At the r2SCAN meta-GGA level, Bi segregant at the Σ3 (112)[11̄0] STGB in bcc Mo (one segregated atom for every 0.73 nm² of boundary) (remark: not checked against measurements) shows a ΔE_seg,FS from substitutional bulk Mo, solute in as-cleaved position, negative if bound of -4.46 eV.